H-Ge(110) surface with each top Ge atom singly terminated, etch step (*Ge)(*GeH)Ge(OH)2 + H2O(g) → (*GeH)Ge(OH)3 + *GeH (H2O breaking the Ge-Ge back bond; once the site has reacted with 1 H2O), A_cell = 1.36 nm² by transition-state theory on HSE06-D3(BJ)//r²SCAN+rVV10 with a ωB97M-V cluster correction (remark: r2SCAN+rVV10 missed its lab check on barriers) → log10 of the forward rate per vacant site (s⁻¹) from the gas at a reactant partial pressure of 1 Torr and 25 °C -11.9, log10 of the forward rate per vacant site (s⁻¹) from the gas at a reactant partial pressure of 1 Torr and 250 °C -5.5, log10 of the forward rate per vacant site (s⁻¹) from the gas at a reactant partial pressure of 1 Torr and 600 °C -2.0, log₁₀[k(25 °C)/s⁻¹] for reaction from the adsorbed complex -8.1, log₁₀[k(250 °C)/s⁻¹] for reaction from the adsorbed complex 0.9, log₁₀[k(600 °C)/s⁻¹] for reaction from the adsorbed complex 5.7
hydroxylated anatase TiO2(001) with 4.7 terminal OH/nm², reaction O-H* + GaMe3 → O-GaMe2* + CH4 (first ligand exchange), in-plane supercell area 1.28 nm² by transition-state theory on rev-vdW-DF2//r²SCAN+rVV10 (remark: r2SCAN+rVV10 missed its lab check on barriers) → log10 of the rate in s⁻¹ per unoccupied site for gas-phase reactant at 1 Torr crossing the barrier at 100 °C 3.4, log10 of the rate in s⁻¹ per unoccupied site for gas-phase reactant at 1 Torr crossing the barrier at 200 °C 2.5, log10 of the rate in s⁻¹ per unoccupied site for gas-phase reactant at 1 Torr crossing the barrier at 300 °C 1.9, log10 of the rate in s⁻¹ per unoccupied site for gas-phase reactant at 1 Torr crossing the barrier at 400 °C 1.5, lg(k/s⁻¹), adsorbed state → TS, at 100 °C 7.8, lg(k/s⁻¹), adsorbed state → TS, at 200 °C 8.7
otherwise uncovered (110) surface of InP, reaction H2(g) + CH3* → H* + CH4(g) (exchange with a surface group; the molecule's H atom bonds to the surface group's C atom, and the rest of the molecule stays on the surface) at a surface In atom, adjacent P-H group, surface supercell of 1.47 nm² by transition-state theory on RPBE//r²SCAN+rVV10 (remark: not checked against measurements) → log10 of the rate in s⁻¹ per unoccupied site for gas-phase reactant at 1 Torr crossing the barrier at 400 °C -7.4, log10 of the rate in s⁻¹ per unoccupied site for gas-phase reactant at 1 Torr crossing the barrier at 550 °C -5.4, log10 of the rate in s⁻¹ per unoccupied site for gas-phase reactant at 1 Torr crossing the barrier at 700 °C -4.1
a-Si3N4 surface model with 4.3 NH2 sites and 4.3 NH sites per nm², etch step (*N)Si(OH)3 + H2O(g) → *NH + Si(OH)4(g) (H2O breaking the last Si-N back bond, with a neighbouring group of the surface as the proton's relay; once the site has reacted with 2 H2O), initial d(Si-O) = 1.63, 1.64, 1.64 Å and d(Si-N) = 1.71 Å at the reacting Si, 1.71 Å bond broken, cell area 1.16 nm² by transition-state theory on r²SCAN+rVV10 (remark: this method missed its lab check on barriers; a lower path may exist; its edge-sharing tetrahedra may be unusually reactive; one patch of a glass that a learned potential made; one site of one small amorphous model; the surface is metastable, as it has a lower form) → log10 of the forward rate per vacant site (s⁻¹) from the gas at a reactant partial pressure of 1 Torr and 25 °C -48.9, log10 of the forward rate per vacant site (s⁻¹) from the gas at a reactant partial pressure of 1 Torr and 250 °C -27.0, log10 of the forward rate per vacant site (s⁻¹) from the gas at a reactant partial pressure of 1 Torr and 600 °C -15.2, log₁₀[k(25 °C)/s⁻¹] for reaction from the adsorbed complex -48.6, log₁₀[k(250 °C)/s⁻¹] for reaction from the adsorbed complex -22.3, log₁₀[k(600 °C)/s⁻¹] for reaction from the adsorbed complex -8.2
low-cristobalite SiO2(101) carrying 4.9 single (Q³) SiOH groups per 100 Å², reaction O-Zr(NEtMe)2(OH)* + H2O → O-Zr(NEtMe)(OH)2* + HNEtMe (co-reactant's ligand exchange; following O-H* + Zr(NEtMe)4 → O-Zr(NEtMe)3* + HNEtMe and then O-Zr(NEtMe)3* + H2O → O-Zr(NEtMe)2(OH)* + HNEtMe; the grafted Zr is bonded to one O and one OH of the surface), A_cell = 1.63 nm² by transition-state theory on HSE06-D3(BJ)//r²SCAN+rVV10 (remark: r2SCAN+rVV10 missed its lab check on barriers) → log10 of the gas-surface reaction rate per available site (s⁻¹) at a reactant partial pressure of 1 Torr and 400 °C 4.5, log10(k_f/s⁻¹) at 100 °C starting from the adsorbed pre-reaction complex 7.8, log10(k_f/s⁻¹) at 200 °C starting from the adsorbed pre-reaction complex 8.6, log10(k_f/s⁻¹) at 300 °C starting from the adsorbed pre-reaction complex 9.2, log10(k_f/s⁻¹) at 400 °C starting from the adsorbed pre-reaction complex 9.5
α-phase Al2O3(0001) surface after hydroxylation, with an areal density of bridging OH of 15.3 nm⁻², reaction (O)2AlEt* + H2O → (O)2Al(OH)* + C2H6 (co-reactant's ligand exchange; following O-H* + AlEt3 → O-AlEt2* + C2H6 and then O-H* + O-AlEt2* → (O)2AlEt* + C2H6; the grafted Al is bonded to two O and one OH of the surface), in-plane supercell area 1.37 nm² by transition-state theory on rev-vdW-DF2//r²SCAN+rVV10 (remark: r2SCAN+rVV10 missed its lab check on barriers) → log10 of the rate in s⁻¹ per unoccupied site for gas-phase reactant at 1 Torr crossing the barrier at 100 °C -2.3, log10 of the rate in s⁻¹ per unoccupied site for gas-phase reactant at 1 Torr crossing the barrier at 200 °C -1.2, log10 of the rate in s⁻¹ per unoccupied site for gas-phase reactant at 1 Torr crossing the barrier at 300 °C -0.5, log10 of the rate in s⁻¹ per unoccupied site for gas-phase reactant at 1 Torr crossing the barrier at 400 °C 0.0, lg(k/s⁻¹), adsorbed state → TS, at 100 °C 0.5, lg(k/s⁻¹), adsorbed state → TS, at 200 °C 3.2
HfF4 (100) surface, ligand transfer F* + SnCl4 → Cl* + SnFCl3, which hands Cl to a top Hf atom (originally bonded to 6 F), 1.52 nm² slab cell by transition-state theory on rev-vdW-DF2//r²SCAN+rVV10 (remark: r2SCAN+rVV10 missed its lab check on barriers; a higher saddle may lie on the way; the products lie above the transition state) → base-10 logarithm of the forward rate per unoccupied site in s⁻¹, from the gas at 1 Torr, 150 °C -0.9, base-10 logarithm of the forward rate per unoccupied site in s⁻¹, from the gas at 1 Torr, 250 °C -0.7, base-10 logarithm of the forward rate per unoccupied site in s⁻¹, from the gas at 1 Torr, 350 °C -0.6, log10 of the rate coefficient in s⁻¹ for crossing the activation barrier from the adsorbed state, 150 °C 6.3, log10 of the rate coefficient in s⁻¹ for crossing the activation barrier from the adsorbed state, 250 °C 7.4, log10 of the rate coefficient in s⁻¹ for crossing the activation barrier from the adsorbed state, 350 °C 8.1
Si(110) slab whose topmost Si atoms each carry one H, reaction Si-H* + InMe3 → Si-InMe2* + CH4 (ligand exchange on a hydrogen-ended surface), A_cell = 1.25 nm² by transition-state theory on HSE06-D3(BJ)//r²SCAN+rVV10 (remark: not checked against measurements) → log10 of the gas-surface reaction rate per available site (s⁻¹) at a reactant partial pressure of 1 Torr and 100 °C -10.2, log10 of the gas-surface reaction rate per available site (s⁻¹) at a reactant partial pressure of 1 Torr and 200 °C -8.0, log10 of the gas-surface reaction rate per available site (s⁻¹) at a reactant partial pressure of 1 Torr and 300 °C -6.6, log10 of the gas-surface reaction rate per available site (s⁻¹) at a reactant partial pressure of 1 Torr and 400 °C -5.5, log10(k_f/s⁻¹) at 100 °C starting from the adsorbed pre-reaction complex -4.5, log10(k_f/s⁻¹) at 200 °C starting from the adsorbed pre-reaction complex -0.9
hydroxylated β-Ga2O3(010), with 5.8 terminal OH and 5.8 bridging OH per nm², reaction OH* + EtOH → OEt* + H2O (surface group's replacement), 1.37 nm² cell by transition-state theory on HSE06-D3(BJ)//r²SCAN+rVV10 (remark: not checked against measurements; the barrier may be largely the molecule's release from another site; the products lie above the transition state) → log10 of the rate in s⁻¹ per unoccupied site for gas-phase reactant at 1 Torr crossing the barrier at 100 °C 4.5, log10 of the rate in s⁻¹ per unoccupied site for gas-phase reactant at 1 Torr crossing the barrier at 200 °C 3.7, log10 of the rate in s⁻¹ per unoccupied site for gas-phase reactant at 1 Torr crossing the barrier at 300 °C 3.2, log10 of the rate in s⁻¹ per unoccupied site for gas-phase reactant at 1 Torr crossing the barrier at 400 °C 2.9, lg(k/s⁻¹), adsorbed state → TS, at 100 °C 5.0, lg(k/s⁻¹), adsorbed state → TS, at 200 °C 6.7
SnO2(110) (rutile, P4_2/mnm, clean surface), etch step CF4(g) → CF3 (on 1 O) + F (on 1 Sn) (CF4 breaking its C-F bond), A_cell = 1.29 nm² by transition-state theory on rev-vdW-DF2//r²SCAN+rVV10 (remark: not checked against measurements; sensitive to the slab's thickness) → log10 of the forward rate per vacant site (s⁻¹) from the gas at a reactant partial pressure of 1 Torr and 25 °C -23.5, log10 of the forward rate per vacant site (s⁻¹) from the gas at a reactant partial pressure of 1 Torr and 250 °C -12.5, log10 of the forward rate per vacant site (s⁻¹) from the gas at a reactant partial pressure of 1 Torr and 600 °C -6.3, log₁₀[k(25 °C)/s⁻¹] for reaction from the adsorbed complex -17.9, log₁₀[k(250 °C)/s⁻¹] for reaction from the adsorbed complex -5.0, log₁₀[k(600 °C)/s⁻¹] for reaction from the adsorbed complex 1.9
InAs(110) surface without adsorbates, reaction AsH3(g) → AsH2* + H* (dissociative adsorption; AsH2 goes to the In atom and H to the As atom) at two bonded surface atoms (bare In and bare As), in-plane supercell area 1.57 nm² by transition-state theory on HSE06-D3(BJ)//r²SCAN+rVV10 (remark: r2SCAN+rVV10 missed its lab check on barriers) → log10 of the rate in s⁻¹ per unoccupied site for gas-phase reactant at 1 Torr crossing the barrier at 400 °C -1.1, log10 of the rate in s⁻¹ per unoccupied site for gas-phase reactant at 1 Torr crossing the barrier at 550 °C -0.4, log10 of the rate in s⁻¹ per unoccupied site for gas-phase reactant at 1 Torr crossing the barrier at 700 °C 0.2, lg(k/s⁻¹), adsorbed state → TS, at 400 °C 3.5, lg(k/s⁻¹), adsorbed state → TS, at 550 °C 5.1, lg(k/s⁻¹), adsorbed state → TS, at 700 °C 6.3
(2×1) Si0.5Ge0.5(100) with one chlorine atom chemisorbed on each atom of the surface dimers, etch step (*Ge)(*Si)GeCl2 + H(g) → (*Ge)GeHCl2 + *Si• (H• breaking the Ge-Si back bond, from the Ge side; once the site has reacted with 1 Cl2), at a site with one Ge that starts bonded to Cl at 2.18, Cl at 2.27, Si at 2.44 and Ge at 2.52 Å, whose 2.44 Å bond breaks, 1.22 nm² cell by transition-state theory on r²SCAN+rVV10 (remark: this method missed its lab check on barriers; a lower path may exist; for an etchant aimed at that atom, though a free one may go elsewhere; includes the strain of a crowded layer; one random arrangement of the alloy; semilocal DFT tends to lower or remove radicals' barriers) → log10 of the forward rate per vacant site (s⁻¹) from the gas at a reactant partial pressure of 1 Torr and 25 °C 5.1, log10 of the forward rate per vacant site (s⁻¹) from the gas at a reactant partial pressure of 1 Torr and 250 °C 5.2, log10 of the forward rate per vacant site (s⁻¹) from the gas at a reactant partial pressure of 1 Torr and 600 °C 5.4
InN(0001):H, reaction SiH2Cl2(g) + H* → SiH2Cl* + HCl(g) (exchange with a surface group; the molecule's Cl atom bonds to the surface group's H atom, and the rest of the molecule stays on the surface) at a surface In atom, 3/4 ML H, 1.30 nm² supercell by transition-state theory on r²SCAN+rVV10 (remark: not checked against measurements; other bonds change too; the products lie above the transition state) → log10 of the rate in s⁻¹ per unoccupied site for gas-phase reactant at 1 Torr crossing the barrier at 400 °C 0.8, log10 of the rate in s⁻¹ per unoccupied site for gas-phase reactant at 1 Torr crossing the barrier at 550 °C 1.0, log10 of the rate in s⁻¹ per unoccupied site for gas-phase reactant at 1 Torr crossing the barrier at 700 °C 1.2
β phase of the c(4×4) reconstruction of clean AlAs(001), reaction PH3(g) → PH2* + H* (dissociative adsorption) at the two atoms of one dimer (bare As and bare As), dimer in the middle of its block, 1.28 nm² surface cell by transition-state theory on RPBE//r²SCAN+rVV10 (remark: r2SCAN+rVV10 missed its lab check on barriers) → log10 of the gas-surface reaction rate per available site (s⁻¹) at a reactant partial pressure of 1 Torr and 400 °C -12.3, log10 of the gas-surface reaction rate per available site (s⁻¹) at a reactant partial pressure of 1 Torr and 550 °C -9.4, log10 of the gas-surface reaction rate per available site (s⁻¹) at a reactant partial pressure of 1 Torr and 700 °C -7.4
GaAs(110), with one OH on each top Ga and one H on each top As, reaction O-H* + AlMe3 → O-AlMe2* + CH4 (first ligand exchange), 1.35 nm² cell by transition-state theory on RPBE//r²SCAN+rVV10 (remark: r2SCAN+rVV10 missed its lab check on barriers) → log10 of the rate in s⁻¹ per unoccupied site for gas-phase reactant at 1 Torr crossing the barrier at 300 °C -3.1, log10 of the rate in s⁻¹ per unoccupied site for gas-phase reactant at 1 Torr crossing the barrier at 400 °C -2.8, lg(k/s⁻¹), adsorbed state → TS, at 100 °C 5.4, lg(k/s⁻¹), adsorbed state → TS, at 200 °C 7.0, lg(k/s⁻¹), adsorbed state → TS, at 300 °C 8.1, lg(k/s⁻¹), adsorbed state → TS, at 400 °C 8.9
clean m-WO3(001), etch step Cl2(g) → Cl (on 1 O) + Cl (on 1 W) (Cl2 breaking its Cl-Cl bond), 1.08 nm² slab cell by transition-state theory on HSE06-D3(BJ)//r²SCAN+rVV10 (remark: not checked against measurements) → base-10 logarithm of the forward rate per unoccupied site in s⁻¹, from the gas at 1 Torr, 25 °C -21.5, base-10 logarithm of the forward rate per unoccupied site in s⁻¹, from the gas at 1 Torr, 250 °C -11.6, base-10 logarithm of the forward rate per unoccupied site in s⁻¹, from the gas at 1 Torr, 600 °C -6.2, log10 of the rate coefficient in s⁻¹ for crossing the activation barrier from the adsorbed state, 25 °C -19.0, log10 of the rate coefficient in s⁻¹ for crossing the activation barrier from the adsorbed state, 250 °C -5.9, log10 of the rate coefficient in s⁻¹ for crossing the activation barrier from the adsorbed state, 600 °C 1.0
AlN(10-10), with one NH2 on each top Al and one H on each top N, reaction N-AlMe2* + NH2 → N-AlMe(NH2)* + Me (ligand's substitution by a radical; following N-H* + AlMe3 → N-AlMe2* + CH4; the grafted Al is bonded to one N and one NH2 of the surface), 0.93 nm² cell by transition-state theory on rev-vdW-DF2//r²SCAN+rVV10 (remark: not checked against measurements) → log10 of the rate in s⁻¹ per unoccupied site for gas-phase reactant at 1 Torr crossing the barrier at 100 °C -5.1, log10 of the rate in s⁻¹ per unoccupied site for gas-phase reactant at 1 Torr crossing the barrier at 200 °C -3.5, log10 of the rate in s⁻¹ per unoccupied site for gas-phase reactant at 1 Torr crossing the barrier at 300 °C -2.4, log10 of the rate in s⁻¹ per unoccupied site for gas-phase reactant at 1 Torr crossing the barrier at 400 °C -1.6, lg(k/s⁻¹), adsorbed state → TS, at 100 °C 0.6, lg(k/s⁻¹), adsorbed state → TS, at 200 °C 3.1
otherwise H-terminated Ge(001)-(2×1), reaction GeCl4(g) → GeCl3* + Cl* (dissociative adsorption; GeCl3 goes to the Sn atom and Cl to the Ge atom) at neighbouring atoms of two dimers in one row (bare Ge and bare Sn), in-plane supercell area 2.56 nm² by transition-state theory on rev-vdW-DF2//r²SCAN+rVV10 (remark: r2SCAN+rVV10 missed its lab check on barriers; a lower path may exist) → log10 of the rate in s⁻¹ per unoccupied site for gas-phase reactant at 1 Torr crossing the barrier at 300 °C 2.1, log10 of the rate in s⁻¹ per unoccupied site for gas-phase reactant at 1 Torr crossing the barrier at 400 °C 2.1, log10 of the rate in s⁻¹ per unoccupied site for gas-phase reactant at 1 Torr crossing the barrier at 500 °C 2.0, lg(k/s⁻¹), adsorbed state → TS, at 300 °C 10.0, lg(k/s⁻¹), adsorbed state → TS, at 400 °C 10.3, lg(k/s⁻¹), adsorbed state → TS, at 500 °C 10.6
fluorinated ZnO(0001) (wurtzite) with a bridging-F coverage of 5.6 nm⁻², etch step *ZnF + HF(g) → *ZnF-F + H (on 1 O), where F is shared with Zn and Zn (HF splitting its H-F bond), before the step the site Zn has bonds of 1.93, 1.93 and 1.94 (to O) and 2.07 Å (to F), 1.08 nm² slab cell by transition-state theory on r²SCAN+rVV10 (remark: not checked against measurements; a barrierless path may exist; the polar slab has an unscreened field) → log10 of the forward rate per vacant site (s⁻¹) from the gas at a reactant partial pressure of 1 Torr and 250 °C 1.7, log10 of the forward rate per vacant site (s⁻¹) from the gas at a reactant partial pressure of 1 Torr and 600 °C 2.1, log₁₀[k(25 °C)/s⁻¹] for reaction from the adsorbed complex -6.0, log₁₀[k(250 °C)/s⁻¹] for reaction from the adsorbed complex 2.2, log₁₀[k(600 °C)/s⁻¹] for reaction from the adsorbed complex 6.6
clean GaSb(110), reaction H2Se(g) → SeH* + H* (dissociative adsorption; SeH goes to the Ga atom and H to the Sb atom) at two bonded surface atoms (bare Ga and bare Sb), 1.58 nm² cell by transition-state theory on ωB97M-V//r²SCAN+rVV10 (remark: r2SCAN+rVV10 missed its lab check on barriers) → log10 of the rate in s⁻¹ per unoccupied site for gas-phase reactant at 1 Torr crossing the barrier at 400 °C -0.3, log10 of the rate in s⁻¹ per unoccupied site for gas-phase reactant at 1 Torr crossing the barrier at 550 °C 0.2, log10 of the rate in s⁻¹ per unoccupied site for gas-phase reactant at 1 Torr crossing the barrier at 700 °C 0.6, lg(k/s⁻¹), adsorbed state → TS, at 400 °C 5.5, lg(k/s⁻¹), adsorbed state → TS, at 550 °C 6.8, lg(k/s⁻¹), adsorbed state → TS, at 700 °C 7.8